Calculated properties

We ran PBEsol+U on CdAlInO4 [R3m] (on the lattice of InAlZnO4) and found that its calculated band-gap energy is 1.43 eV. We ran AM05 on Hf5ZrN6 [P-6m2] and found that its calculated band-gap energy is 0.00 eV. We ran GW (G0W0 from LDA) on CuAu-ordered GaAlAs2 [P-4m2] and found that its calculated band-gap energy is 1.27 eV. We ran WC on Pt3Pd3FeMn [P2/m] and found that its calculated band-gap energy is 0.00 eV. We ran PBE0@PBE on W2SSe3 [Pmn21] and found that its calculated band-gap energy is 1.93 eV. We ran GLLB-SC on WSnO5 [Pm] and found that its calculated band-gap energy is 1.86 eV. We ran DFT (PBE) on a sheet of ordered Sn0.75Ge0.25Se and found that its calculated band-gap energy is 1.01 eV. We ran HSE06 hybrid DFT on SnTiBa2O6 [P4/mmm] (+4.5% uniaxial strain along [110]) and found that its calculated band-gap energy is 3.11 eV. When AlAg2Li [P4/mmm] (+1.5% biaxial strain in the (001) plane, other dimensions held) is calculated with WC, the calculated band-gap energy is 0.00 eV. When ordered Ge0.625Si0.375 [P3m1] (-2.4% uniaxial strain along [11-20]) is calculated with r2SCAN meta-GGA (remark: doubtful: the gap is so narrow that the bands may be crossed or inverted), the calculated band-gap energy is 0.14 eV. When Zn2SSe [R3m] (+1.5% uniaxial strain along [1-100]) is calculated with HSE06@PBE, the calculated band-gap energy is 2.30 eV. We ran HSE03 on ordered In0.6Ga0.4P [I-4m2] (+1.2% uniaxial strain along [100]) and found that its calculated band-gap energy is 1.31 eV.